Simulation summary

crystal	case	functional	lowest Wiberg bond order from Zn to the ligand's phosphoryl O	highest Wiberg bond order from Zn to the ligand's phosphoryl O	lowest Zn–OH2 Wiberg bond index	max. WBI(Zn–OH2)
[Zn(C2H5O7P2)(H2O)4]- in aqueous media	octahedral, singlet, ligand bound by 2 phosphoryl O, protonated at alcohol O and phosphoryl O; ligand, in any protonation state: 1-hydroxyethane-1,1-diphosphonate	ωB97M-V/SMD//B3LYP-D4 with no outer waters	0.12	0.14	0.10	0.11